{"compound": "diamond (carbon)", "system": "O–B defect pair (O_C–B_C), charge -2, spin 1/2, about C1 symmetry, nucleus: C with 4 C at 1.53 to 1.55 Å, 2.33 Å from the atom with the most spin, the higher in isotropic coupling's size of 2 such", "method": "hybrid DFT (HSE06)", "A(¹³C) principal value (smallest in magnitude) [MHz]": 43.2, "¹³C hyperfine tensor eigenvalue with the second-largest absolute value [MHz]": 43.5, "principal ¹³C hyperfine coupling constant of largest magnitude [MHz]": 54.8, "core contribution to A_iso(¹³C) [MHz]": -2.91}